{"formula": "Ti5Mo3C2N2", "sg": "C2", "xc": "PBEsol", "E_form [eV/atom]": -0.82}
{"formula": "CdSiAs2", "sg": "Ama2", "experiment": "CdSiAs2 (I-42d): formation enthalpy -74.5 kJ/mol, or -0.193 eV/atom", "xc": "r2SCAN", "E_form [eV/atom]": -0.09}